{"formula": "Ge₂Te₅", "sg": "C2/m, no. 12", "xc": "PET-OMat-S (machine-learned potential)", "formation energy [eV per atom]": -0.01}
{"formula": "ordered Mg₀.₅Zn₀.₃₇₅Cd₀.₁₂₅S", "sg": "C2, no. 5", "xc": "HSE06", "density [g/cm³]": 3.133, "mean distance to the nearest neighbour [Å]": 2.388, "lattice constant a [Å]": 7.918, "lattice constant b [Å]": 11.19, "lattice constant c [Å]": 7.921, "β of the conventional cell [°]": 90.01}